Calculated properties

With r2SCAN, we obtain for Ba3Mg2Cu2As4 in P-3m1 (uniaxial strain ∥ [11-20]: +2%) an average volume per atom of 26 Å3/atom.
With HSE06, we obtain for Cs2UO2Cl4 (cesium uranyl tetrachloride) in C2/m (+2.25% isotropic strain within the (001) plane) (remark: doubtful: the differences between the cells may be largely numerical noise or rounding) a hole conductivity effective mass (directional harmonic mean) of 4.971 m0.
Calculations on LaRu2Zn2C in P4/mmm with PBEsol yield a DOS within ~0.2 eV of E_F of 0.505 states/eV per atom, a G_VRH of 94.09 GPa, an E_VRH of 236.9 GPa, a c11 of 357.9 GPa, a c12 of 103.5 GPa and a c13 of 85.47 GPa.
With rev-vdW-DF2, we obtain for ordered W0.5Mo0.5S0.5Se1.5 in P21/m (0.5 GPa) (remark: doubtful) an effective mass of electrons of 0.79 m0.
With PBEsol, we obtain for Pd2PtC2 in C2 (lattice fixed to that of Pd2PtB2) a DOS within ~0.2 eV of E_F of 0.416 states/eV per atom.
Calculations on CaBi2O4 in Fd-3m with PBEsol+SOC yield a computed minimum direct band gap of 1.481 eV.
Calculations on TiIrCuIn in F-43m (+1.6% isotropic strain within the (111) plane) with HSE06 yield a DOS within ~0.2 eV of E_F of 0.620 states/eV per atom and an average electron speed at the Fermi level of 4.029 10⁵ m/s.
With HSE06, we obtain for MnAlCl6 in C2/m a magnetic moment of 0.5 μB/atom.
With r2SCAN+D3(BJ), we obtain for C4H5N3O2 in P1 (at 3 GPa) a longest center-to-vertex distance in the N coordination polyhedron of 1.451 Å and a dilatation ΔV/V of -12.36 %.
Calculations on ordered Ga0.2Al0.8As0.4Sb0.6 in I-4m2 (-1% isotropic strain within the (001) plane) with r2SCAN+D4 (remark: doubtful) yield an effective mass of electrons of 0.20 m0.
With r2SCAN, we obtain for γ′-Ni3Al in Pm-3m an average volume per atom of 11 Å3/atom.
With SOGGA, we obtain for La2CuP2O in C2/m (-1.5% equibiaxial strain in (001), other strain components zero) a DOS within ~0.4 eV of E_F of 0.160 states/eV per atom.
Calculations on Ru (ruthenium metal) (uniaxial strain ∥ [11-20]: -1.5%) with GFN1-xTB (tight binding) yield a strain energy per atom of 3.827 meV atom⁻¹ and a uniaxial tensile stress (negative in compression) of -6.058 GPa.
With r2SCAN, we obtain for AgAu5In2 in Pmm2 a DOS within ~0.2 eV of E_F of 0.301 states/eV per atom.
Calculations on Ca4BiTe2Br in Cccm with PBEsol yield a relative energy vs. I4/mmm ordering of 17.15 meV atom⁻¹.
With PET-OMat-S (machine-learned potential), we obtain for Mg4NiPd2Ag in R-3m a bulk modulus K of 83 GPa.